According to detailed balance with unit sticking on r2SCAN+rVV10//rev-vdW-DF2, CO adsorbed on Mo(110) (remark: the same calculation in rev-vdW-DF2 missed its lab check on binding energies) has a log₁₀ of the desorption rate coefficient in s⁻¹ at 200 °C of -6.7, a log₁₀ of the desorption rate coefficient in s⁻¹ at 300 °C of -2.8 and a log₁₀ of the desorption rate coefficient in s⁻¹ at 400 °C of -0.1.

At the r2SCAN+rVV10 level, Sn(NMe2)4 adsorbed on α-cristobalite SiO2(101) with 2.4 OSiMe3 and 2.4 OH per nm² (coverage 0.61 per nm², intact) (remark: one of several forms of this termination; at best metastable, as a reacted form is lower in r2SCAN+rVV10) shows an E_def(surface) of 0.50 eV, an energy cost of distorting the adsorbate from its free geometry to its adsorbed geometry of 0.23 eV, an interaction term of the adsorption energy, with adsorbate and surface in their deformed geometries of -1.58 eV and a nonlocal dispersion contribution to the adsorption energy of -0.90 eV.

At the RPBE//rev-vdW-DF2 level, the cleavage of one Al–Cl bond in adsorbed Al(N(CH₃)₂)Cl₂ to give adsorbed Al(N(CH₃)₂)Cl and Cl on Al-terminated RuAl(100) shows a forward barrier E_a,fwd, referenced to the adsorbed reactant of 0.42 eV and an E_a,app (from the gas-phase reactant) of -1.25 eV.

According to LAK on r2SCAN geometries, an O atom (bonded to 3 In and 1 Zn; to 2 In and 2 Zn without the defect; 3.86 Å from the defect) at interstitial H (charge -1; as a hydroxyl; nearest metals Zn at 2.7 Å, In at 2.8 Å, In at 2.8 Å, In at 2.8 Å and Zn at 2.9 Å) in a-InGaZnO (In:Ga:Zn = 5:1:3) (remark: such values missed their lab check; a learned potential made the glass; it may ionize in a larger cell; metals trap two of the electrons, and in HSE06 such forms are almost never as stable as charge +1; includes a lasting rearrangement of the glass) has a C_Q(¹⁷O) of 2.49 MHz.

According to B2GP-PLYP-D3(BJ)//ωB97X-D3(BJ), the gas-phase dissociative ionization e⁻ + B(allyl)Me2 → B(allyl)Me + CH3⁺ + 2 e⁻ (remark: not checked against measurements) has a 0 K thermochemical threshold energy of 13.44 eV.

According to r²SCAN, the I1 stacking fault on (0001) in CdS (P6₃mc) (3% tensile strain normal to the plane, including the work done against the constant normal stress) has an excess volume per unit fault area, ΔV/A of 0.006 Å and an electron potential energy discontinuity at the fault, positive if higher on the cation-face side of -0.030 eV.

According to PBEsol + non-self-consistent spin-orbit coupling on rescaled r2SCAN geometries, a free-standing 0.67 nm thick (110) film of W (Im-3m) (3 monolayers, 300 K, transport along [1-1-1]) (remark: not checked against measurements) has a G_ball/W (ΔE_F = -0.2 eV) of 12.6 G₀/nm, a G_ball/W (ΔE_F = -0.1 eV) of 12.3 G₀/nm, a G_ball/W (ΔE_F = +0.1 eV) of 11.3 G₀/nm and a G_ball/W (ΔE_F = +0.2 eV) of 11.3 G₀/nm.

According to PBE0-D3(BJ), the gas-phase reaction Ta(vinyl)F4 → TaF4 + vinyl has a Ta-C internuclear distance to the outgoing ligand in the undissociated reactant of 2.114 Å, a cumulative Wiberg-Mayer bond order of the leaving ligand to the remaining fragment of 0.92, a k_rel (relaxed force constant) of the bond undergoing dissociation of 255 N/m, a Σq_Bader over the atoms of the leaving ligand, reactant state of -0.36 e and a vertical electronic dissociation energy (unrelaxed fragments) of 387 kJ mol⁻¹.

According to ωB97X-D3(BJ), gaseous IrI(CO) (name: carbonyliodoiridium) (remark: a ground state's spin is unsure) has an internuclear separation R(Ir–I) of 2.564 Å, an internuclear separation R(Ir–C) of 1.884 Å and a ∠C–Ir–I of 169 °.

According to ωB97M-V/SMD//B3LYP-D4 with no outer waters, the [Au(NH₃)₄]3+ cation in aqueous media (singlet square-planar complex) has an energy of the highest occupied molecular orbital of -13.469 eV, an E_LUMO (possibly a diffuse state) of -1.561 eV, an implicit solvation energy of -1954.3 kJ mol⁻¹ and a μ (center-of-mass origin) of 0.03 D.

At the LC-ωPBE-D3(BJ)/SMD//B3LYP-D4 level, wet-chemical scission of the zirconium silicate model compound Zr(OH)₃–OSi(OH)₃ at its Zr–O bond by aqueous H₂O₂ along a pathway that conserves the O–O bond (3 extra explicit H2O, [etchant] = 1 M, incoming ligand coordinates to the metal first) (remark: this method missed its lab check; includes the metal's uptake of water; the metal may hold too few waters; forms with a further bridge, which can be much lower, were left out) shows a relative Gibbs energy of the pre-reactive complex (25 °C, separated reactants as zero) of -11.7 kJ mol⁻¹, a G_rel of the 1st TS (forming Zr–O bond, 25 °C, zero at separated reactants) of -0.4 kJ mol⁻¹, a G_rel of the 1st intermediate (intact bond, new metal-bound group other than H2O, T = 25 °C, referenced to separated reactants) of -23.6 kJ mol⁻¹, a relative Gibbs energy of TS2 (3 H transfers, 25 °C, separated reactants = 0) of -0.9 kJ mol⁻¹, a ΔG(separated reactants → Int2) at 25 °C, with the bond still intact and a new ligand other than water on the metal of -36.2 kJ mol⁻¹ and a relative Gibbs energy of transition state 3 (Zr-O formation and 2 H transfers, separated reactants = 0, 25 °C) of -9.9 kJ mol⁻¹.

According to HSE06 (relaxed in HSE06), O-site F in amorphous In-Ga mixed oxide ([In]:[Ga] = 3:1) (mean over sites, Fermi level at the conduction band minimum, against ½F₂ and ½O₂) (remark: a learned potential made the glass; not checked against measurements; some sites trap no further electrons) has a ΔE_f (charge +1) of -1.07 eV.

At the r²SCAN level, an excess Mg atom in non-crystalline Ta₅₀Si₂₀N₃₀ (inserted into the largest voids, then relaxed, average over sites) (remark: a learned potential made the glass) shows a Bader charge of Mg at rest of 1.62 e, a volume of the Bader basin of Mg at its resting site of 5.0 Å³, an atomic magnetic moment of Mg at a local energy minimum of 0.0 μ_B and a separation of the magnesium atom from its closest neighbor in the relaxed state of 2.09 Å.

According to r²SCAN, a vacancy–H defect pair (V_O–Hᵢ) in InGaZnO₄ (P2/m) (Ga and Zn ordered in rows, charge +1, Cs symmetry, local vibrational mode: the highest of 3, mainly a stretch of Ga-H) has a H→D isotope shift of the defect's harmonic vibrational frequency of -326.0 cm⁻¹ and a harmonic isotopic frequency ratio ω_H/ω_D (D substituted for the H atom of the defect) of 1.385.

According to PBEsol on r2SCAN+rVV10 geometries, TiO₂:Hf (rutile, 3 Hf_Ti in 8 f.u.) (single quasi-random configuration, unstressed, Imm2 (No. 44), undistorted rutile cell axes, a ≤ b) (remark: not checked against measurements) has an average Born effective charge of O along the a axis of -2.84 e, a bb component of the Born effective charge tensor averaged over O sites of -2.84 e and an average Born effective charge of O along the c axis of -3.47 e.

At the ωB97M-V//r2SCAN+rVV10 level, tricarbonyl(1,3-cyclohexadiene)ruthenium adsorbed on amorphous Si3N4 with 4.3 NH2 and 4.3 NH per nm² (molecular adsorption, coverage 0.86 nm⁻²) (remark: not checked against measurements; one small patch, and a learned potential made the glass; the surface is metastable, as it has a lower form) shows an E_slab+ads − E_slab − E_ads,free of -0.86 eV.

According to RPBE ΔSCF on r2SCAN+rVV10 geometries, a C atom (bonded to H, 2 C and Co; one of 5 alike) of intact adsorbed CoCp(CO)2 on Ir(111) with one fcc-bound O atom per four top-layer Ir atoms (2×2 periodicity) (coverage 0.98 × 10¹⁴ cm⁻²) (remark: not checked against measurements; partly dissociated, with a bond stretched by over 18%; at best metastable, as a reacted form is lower; a bond of the surface opens) has a core-level C 1s binding-energy shift (relative to C bonded to H, 2 C and Co in gaseous CoCp(CO)2, after adding the adsorbate-free surface's work function) of -1.43 eV.

According to r2SCAN with semicore states, an O atom (bonded to 2 In and 2 Zn at 1.93 to 2.24 Å) in a-InGaZnO (In:Ga:Zn = 5:1:6) (quenched sample no. 2, free of defects) (remark: such values missed their lab check; a learned potential made the glass; the sign means little, as η is near 1) has a C_Q(¹⁷O) of 2.14 MHz.

At the r2SCAN-D4//ωB97X-D3(BJ) level, the gas-phase dissociative ionization e⁻ + ZrF2Cl → ZrFCl⁺ + F + 2 e⁻ (remark: not checked against measurements) shows a 0 K thermochemical threshold energy of 14.08 eV.

According to PBE0-D3(BJ)/SMD//B3LYP-D4, the aqueous cleavage of the Si-Ge bond of SiH2(OH)-GeH3 (a cluster model of SiGe) by F⁻ (3 further explicit waters, etchant at 1 mol/L, associative path) (remark: this method missed its lab check; no saddle was found, so a constrained structure stands in for it) has a G_rel of the 1st TS (forming Si–F bond, 25 °C, zero at separated reactants) of 47.6 kJ mol⁻¹.

At the r²SCAN level, Ti at the coincidence boundary between Ru (0001) and 3C-SiC (111) terminated by Si (one solute atom per 0.76 nm², with SiC strained 1.4% and 1.4% to fit a 4:3 surface-cell match at 30° rotation) (remark: not checked against measurements; an idealized interface, with no sites tried inside the SiC; a lower, rearranged form on a fracture surface isn't counted; includes a transfer of charge that parted faces wouldn't have) shows an E_seg,FS (solute, bulk Ru substitutional site to SiC fracture surface, negative if bound) of 0.79 eV.

According to scalar-relativistic Hartree-Fock, an isolated neutral Al–Pb atom pair (ΔE = E_pair − ΣE_atom, lowest electronic state identified) (remark: not checked against measurements; lacks spin-orbit coupling, which matters here) has an energy relative to the separated atoms at R = 1 Å of 138.0 eV, an energy relative to the separated atoms at R = 1.1 Å of 89.51 eV, an energy relative to the separated atoms at R = 1.2 Å of 59.44 eV, an energy relative to the separated atoms at R = 1.3 Å of 40.27 eV, an energy relative to the separated atoms at R = 1.4 Å of 27.68 eV and an energy relative to the separated atoms at R = 1.5 Å of 19.16 eV.

At the HSE level, defect complex of Si_In and H near the interface of amorphous Al₂O₃ on amorphous In₃GaZn₂O₈ (in the amorphous In₃GaZn₂O₈, 2.3 Å away from interface 1) (remark: one site in one model; includes a wider rearrangement of the stack; not checked against measurements) shows an E_bind of H (isolated-atom reference, positive = stable against loss of the atom), E_F at the amorphous In₃GaZn₂O₈ VBM of 5.39 eV, a hydrogen binding energy (positive when bound, relative to the free atom) for a midgap Fermi level in amorphous In₃GaZn₂O₈ of 4.25 eV and a dissociation energy for release of a free H atom, E_F = E_CBM of a-In₃GaZn₂O₈ of 3.12 eV.

At the B2GP-PLYP-D3(BJ)//ωB97X-D3(BJ) level, the gas-phase dissociation InMe3(OH2) → InMe3 + H2O (remark: not checked against measurements) shows a bond dissociation energy (BDE) at 0 K of 0.38 eV.

According to HSE, an interstitial C defect in the near-interface region of a SiO₂/4H-SiC(11-20) stack (interface 1, 2.2 Å inside the a-SiO₂, the +2 charge state binding to 1 O and 1 Si, the -2 state to 1 O and 2 Si) (remark: one site in one model; one charge is only metastable; includes a wider rearrangement of the stack; this method missed its lab check) has a thermodynamic transition level ε(0/-1) relative to the 4H-SiC valence band maximum of 3.55 eV, a 0/-1 ionization level below the CBM of 4H-SiC of -0.41 eV, a 0/-1 CTL referenced to the VBM of amorphous SiO₂ of 5.91 eV and a thermodynamic transition level (0/-1), energy below the conduction band minimum of amorphous SiO₂ of 1.57 eV.

According to HSE, a H interstitial (Hᵢ) in trigonal YOF (Δμ_i = 0 for all elements, relative to the elemental phases) (remark: a lower state may be missing; not checked against measurements) has a formation energy (E_F = E_g/2) of 0.64 eV, a most stable charge state with the Fermi level at midgap of 1 e, a defect formation energy of the +1 charge state for E_F at the valence band edge of -2.68 eV and a defect formation energy of the -1 charge state for E_F at the valence band edge of 5.31 eV.

At the GGA-PBEsol level, the B step (close-packed, with a triangular microfacet) on the (111) surface of Pt (Fm-3m) (vicinal model: unreconstructed (775), single-height steps, terrace width = 15.2 Å) shows a decrease in step formation energy per step period upon structural relaxation of 331 meV, a number of missing neighbors within 3.32 Å per step period, in excess of those of the terraces of 2, a periodicity L along the step direction of 2.77 Å and a step height h of 2.26 Å.

At the ωB97M-V//ωB97X-D3(BJ) level, gaseous Nb(O)Me (name: methyloxoniobium) (remark: not checked against measurements; spin-contaminated) shows an EA_v of 0.93 eV.

According to PBE0-D3(BJ)//ωB97X-D3(BJ), the gas-phase dissociative electron attachment e⁻ + GeMe3(OSiMe3) → GeMe3 + OSiMe3⁻ (remark: not checked against measurements) has a 0 K thermochemical threshold energy of 1.87 eV.

At the B2GP-PLYP-D3(BJ)//ωB97X-D3(BJ) level, gaseous MoO(OH)⁺ (triplet, cation of: hydroxooxomolybdenum) (remark: the singlet is spin-contaminated, so the true gap is probably about twice this) shows an electronic energy of the singlet state with respect to the triplet state of 0.27 eV.

According to HSE06 on r2SCAN geometries, an O atom (neighbours Ga at 1.85 Å (which has 4 O), Ga at 1.97 Å (5 O), Ga at 1.99 Å (5 O); 1.47 Å from the defect) at an O vacancy (charge +1; the missing O was bonded to 3 Ga; nearest metals Ga at 1.7 Å, Ga at 2.1 Å, Ga at 2.4 Å, Ga at 3.2 Å and Ga at 3.4 Å) in amorphous Ga₂O₃ (a-Ga₂O₃) (remark: a learned potential made the glass; this form is never the stable one in HSE06) has a s-projected atomic spin population (PAW sphere) of 0.012 electrons and a p-projected spin density integrated over the atomic PAW sphere of 0.059 electrons.

According to RPBE + dilute-defect thermodynamics, Re on Al's site in Re2Al (I4/mmm) (remark: not checked against measurements) has an effective energy of formation of the defect at low temperature, stoichiometric crystal of 1.30 eV.